First-principles data

According to DFT-r2SCAN, Sc6In2O (Fm-3m) has a formation energy per atom of -1.04 eV atom⁻¹.

At the the bands' velocities (r²SCAN, with PBEsol's spin-orbit correction) level, Sc3PtAl3Ge2 (P-62m) shows a ħω_p (r2SCAN, incl. any SOC correction) of 3.11 eV.

According to DFT-r2SCAN, Y2ZnO2 (I4/mmm) has a total magnetic moment per atom of 0.00 μB per atom.

At the Boltzmann equation in r²SCAN level, Rb2Pb2Pt2O7 (P-1) shows a relative coherence contribution to the lattice thermal conductivity at room temperature (BTE, r2SCAN) of 13.14 %, a ratio of the largest to the smallest principal lattice thermal conductivity at room temperature calculated with r2SCAN of 4.47, a lowest directional κ_L at room temperature (r2SCAN) of 0.94 W/mK, a mode-averaged phonon linewidth normalized by frequency at room temperature with the r2SCAN meta-GGA of 2.0 % and a directionally averaged lattice thermal conductivity κ_L at room temperature from the r2SCAN phonon BTE of 2.10 W/mK.

According to r²SCAN+U, under hydrostatic pressure, Mg4VO5 (I4/m) has a bulk modulus from hydrostatic compression of 171 GPa.

According to HSEsol, ZnGaPS (R3m) (remark: without LO-TO splitting) has a top zone-centre optical mode of 386 cm^-1.

At the DFT-r2SCAN level, Tb2SnS5 (Pbam) shows a r2SCAN phonon thermal conductivity in the a direction at room temperature from Boltzmann transport theory of 2.61 W/mK, a lattice thermal cond. κ_latt ∥ b (T = 300 K, r2SCAN, Boltzmann eq.) of 3.60 W/mK, a c-axis lattice thermal conductivity at room temperature from the Boltzmann transport equation with r2SCAN of 4.75 W/mK, a phonon mean-free-path at a normalised accumulated thermal conductivity of 0.5 at room temperature (Peierls–Boltzmann equation, r²SCAN) of 29.6 nm, an isotopically pure average lattice thermal conductivity at room temperature (r2SCAN, BTE) of 3.68 W/mK and a Γ_4ph/Γ_total of heat-carrying phonons at room temperature (r2SCAN, BTE) of 4.9 %.

According to anisotropic Eliashberg theory in r²SCAN, MgTi4N5 (Immm) has an anisotropic Eliashberg Tc with the r2SCAN functional (incl. SOC correction, if any) of 9.1 K.

According to Eliashberg theory (on r²SCAN's linear response, with PBEsol's spin-orbit correction), Ge3Te4 (R-3m) has a clean-limit coherence length (r2SCAN, with any SOC correction) of 59 nm, a λ_ep⟨(ħω)²⟩ in r²SCAN, including any correction for spin–orbit coupling of 99 meV² and a logarithmic average phonon frequency ω_log of 7.6 meV.

At the DFT-r2SCAN level, Rb2LaCl5 (Pnma) shows a modulus of rigidity of 10 GPa and a Young's modulus of elasticity of 26 GPa.

According to DFT-r2SCAN, Mg2IrSn (P63/mmc) has a hyperbolic bandwidth of 0.01 eV, a chroma of 8, a CIE 1976 lightness (L*) of 75, an a* (CIE 1976 L*a*b*) of 1, a colour coordinate b* of 8 and a plasma energy (minimum over polarisation directions) of 2.43 eV.

At the DFT-r2SCAN level, the (211) surface plane of Ba3InSe4Cl (I4/mcm) shows a surface energy γ of 0.46 J/m2.

According to DFT-r2SCAN, Zn3Sn2O7 (Cmc21) has a r2SCAN phonon thermal conductivity in the a direction at room temperature from Boltzmann transport theory of 5.84 W/mK, a lattice thermal cond. κ_latt ∥ b (T = 300 K, r2SCAN, Boltzmann eq.) of 6.08 W/mK, a c-axis lattice thermal conductivity at room temperature from the Boltzmann transport equation with r2SCAN of 6.05 W/mK, a phonon mean-free-path at a normalised accumulated thermal conductivity of 0.5 at room temperature (Peierls–Boltzmann equation, r²SCAN) of 85.8 nm, an isotopically pure average lattice thermal conductivity at room temperature (r2SCAN, BTE) of 6.05 W/mK and a Γ_4ph/Γ_total of heat-carrying phonons at room temperature (r2SCAN, BTE) of 9.5 %.

According to optB86b-vdW, Ca2In2S5 (P-3m1) has an atomic volume of 25.0 Å^3/atom.

According to DFT-r2SCAN, CuMn4GaS8 (F-43m) has a phonon mean-free-path at a normalised accumulated thermal conductivity of 0.5 at room temperature (Peierls–Boltzmann equation, r²SCAN) of 67.3 nm and a Γ_4ph/Γ_total of heat-carrying phonons at room temperature (r2SCAN, BTE) of 7.0 %.

According to DD-r²SCANH, N2S3O (Cc) has a DD-r2SCANH minimum direct gap minus fundamental gap of 0.11 eV.